Simulation summary

* PdTeI₂ (space group P2₁/m): r2SCAN+D3(BJ) (remark: doubtful: this method may have relaxed the cell to another structure than the given one) cell length a 7.005 angstrom, unit-cell parameter b 4.027 angstrom, c-axis lattice parameter 9.344 angstrom, D_calc 6.580 g/cm3, mean NN distance 2.787 angstrom, ∠(a, c) of the conventional cell 110.9 °
* magnesium titanium fluoride MgTiF₆ (space group Fm3̄m), indium substitutional on magnesium, 1 of 4 replaced: WC theoretical maximum bandgap in the neighbourhood of the Fermi energy 4.375 eV, theoretical HOMO-LUMO gap 0.016 eV
* WTiSiGe3 (space group C2), neutral Si-on-Ge antisite (next to 7 Ge, 2 Si, 2 Ti and 3 W), 36-atom cell, from the pure elements: hybrid DFT (HSE06) (remark: doubtful: it includes the strain energy of another functional's geometry) energy of formation -0.39 eV
* CsRb3Zn2Sn2 (space group Pm), Li substituting for Zn, 1 in 8: r2SCANh theoretical maximum bandgap in the neighbourhood of the Fermi energy 0.406 eV, net spin magnetic moment per cell 1 Bohr magnetons, maximum site-projected spin moment 0.187 Bohr magnetons
* W-Pt-Cu-Al compound W₄PtCuAl₁₀ (space group I4/mmm): hybrid DFT (HSE06) c33 327.5 GPa, c44 105.5 GPa, Poisson's ratio (Voigt–Reuss–Hill average) 0.251
* Zr2TiAl3 (space group P63/mmc), (10-10) surface, 4.7 Å film: hybrid DFT (HSE06) (remark: doubtful: it includes the strain energy of another functional's geometry) γ_surf 1.73 J/m^2
* Ir-Zn-Ga compound Ir₂Zn₂Ga (space group P4/mbm): OFR2 density of states within about 0.4 eV of the Fermi energy 0.286 states/eV per atom
* rubidium silver gallium fluoride RbAgGaF₆ (space group C2), (100) surface, 11.5 Å thick film: DFT (PBEsol) mean NN distance 2.002 angstrom, separation of the film's two opposite outermost atomic planes 10.90 angstrom, shortest nearest-neighbor distance 1.764 angstrom
* W-Pt-Ni compound WPt₂Ni (space group I4/mmm): DFT (PBEsol) c13 246.6 GPa, c33 440.5 GPa, c44 169.1 GPa, Poisson's ratio (Voigt–Reuss–Hill average) 0.315, polycrystalline longitudinal sound velocity 5.037 km s⁻¹, polycrystalline shear wave velocity 2.616 km s⁻¹
* MnFe5Ni6 (space group P4/mmm), Pt substituting for Ni (site 2 of 3), 16.7% Pt: DFT (PBEsol) density of states within about 0.4 eV of the Fermi energy 0.927 states/eV per atom, spin polarization near E_F -14.61 %, net spin magnetic moment per cell 17.99 Bohr magnetons, maximum site-projected spin moment 2.660 Bohr magnetons
* Mn3Fe, (0001) film, about 12 Å thick ({0001} on the underlying hexagonal axes), with Ni for the outermost Fe: HISS density of states within about 0.2 eV of the Fermi energy 0.586 states/eV per atom
* In7P2As4Sb (space group P1), neutral As-on-P antisite (site 2 of 2), 42-atom cell, from the pure elements: DFT-LDA energy of formation -0.06 eV
* ScVAs2O8 (space group C2/m): hybrid DFT (HSE06) net magnetic moment μ 0.17 μB/atom
* Sc-Ru-Ag compound Sc₄RuAg₃ (space group P4/mmm): r2SCAN+rVV10 E_f -0.40 eV per atom
* V-Ag-Al compound VAgAl₂ (space group P4/mmm), neutral silver on the vanadium site, cell size N_atoms = 32: DFT (PBEsol) density of states within about 0.4 eV of the Fermi energy 0.463 states/eV per atom
* Sc-Ru-Fe compound Sc₄Ru₃Fe (space group I4/mmm), (100) surface, 11.2 Å thick film: r2SCAN+rVV10 (remark: doubtful: it includes the strain energy of another functional's geometry) γ_surf 2.13 J/m^2
* lead tin telluride PbSn₂Te₃ (space group Immm), (100) surface, 11.2 Å thick film: N12 (remark: doubtful: it includes the strain energy of another functional's geometry) γ_surf 0.24 J/m^2
* magnesium cadmium zinc sulfide MgCdZnS₃ (space group P6₃mc), (101̄0) surface, 10.3 Å thick film: hybrid DFT (HSE06) mean NN distance 2.338 angstrom, separation of the film's two opposite outermost atomic planes 9.896 angstrom, shortest nearest-neighbor distance 2.153 angstrom
* tin selenide SnSe₂ (space group R3̄m), two-dimensional structure, 2-layer-thick film: MS-PBEl E_vac − E_CBM 5.15 eV; vs experiment: SnSe2 (P-3m1): electron affinity 5.18 eV (n-type)
* barium calcium tin oxide BaCaSn₂O₆ (space group Pmn2₁), neutral calcium on the barium site, 40 atoms per supercell, pure elements as reference: DFT (PBEsol) energy of formation -0.10 eV
* zirconium hafnium selenide ZrHf₂Se (space group Cmcm): DFT (r2SCAN) density of states within about 0.4 eV of the Fermi energy 0.571 states/eV per atom, VRH shear modulus G 58.43 GPa, polycrystalline Young's modulus (Hill) 151.7 GPa, Poisson's ratio (Voigt–Reuss–Hill average) 0.298, polycrystalline longitudinal sound velocity 4.335 km s⁻¹, polycrystalline shear wave velocity 2.325 km s⁻¹
* BaMgPF (space group P4/nmm), neutral Mg vacancy, 64-atom cell: DFT (PBEsol) theoretical maximum bandgap in the neighbourhood of the Fermi energy 1.649 eV, theoretical HOMO-LUMO gap 0.000 eV
* niobium rhodium phosphide NbRhP (space group Pnma): HSEsol density of states within about 0.4 eV of the Fermi energy 0.450 states/eV per atom
* Ca₂Pb₃As₃O₁₂Br (space group P6₃/m): hybrid DFT (HSE06) E_f -1.76 eV per atom